formula  symmetry  functional  mean bond length at the Mo site for 6-fold coordination [angstrom]
W2Mo2S2Te5Se  Cm  r2SCAN+D3(BJ)  2.633